Calculated properties

When the etch step (*Si)3SiH + H2O(g) + H2O(g) → (*Si)3Si(OH) + H2(g) + H2O(g) (H2O replacing H, with a second H2O as the proton's relay) on Si(111) whose top-layer Si atoms each carry one H (in-plane supercell area: 1.15 nm2) is calculated with transition-state theory on ωB97M-V//r²SCAN+rVV10 (remark: r2SCAN+rVV10 missed its lab check on barriers), the log10 of the rate constant of crossing the barrier in s⁻¹ (from the adsorbed state, 25 °C) is -12.6, the log10 of the rate constant of crossing the barrier in s⁻¹ (from the adsorbed state, 250 °C) is -3.0 and the log10 of the rate constant of crossing the barrier in s⁻¹ (from the adsorbed state, 600 °C) is 1.9.

We ran transition-state theory on r²SCAN+rVV10 on the reaction O-H* + O-WCl4* → (O)2WCl3* + HCl (later ligand exchange; following O-H* + WCl5 → O-WCl4* + HCl; the grafted W is bonded to one O and one OH of the surface) on amorphous SiO2 surface with an OH density of 4.1 nm⁻² (1.45 nm² simulation cell) (remark: this method missed its lab check on barriers; a higher saddle may lie on the way; a lower path may exist; one patch of a glass that a learned potential made; the products lie above the transition state) and found that its log10 of the rate constant of crossing the barrier in s⁻¹ (100 °C) is 5.0, its log10 of the rate constant of crossing the barrier in s⁻¹ (200 °C) is 6.6, its log10 of the rate constant of crossing the barrier in s⁻¹ (300 °C) is 7.7 and its log10 of the rate constant of crossing the barrier in s⁻¹ (400 °C) is 8.4.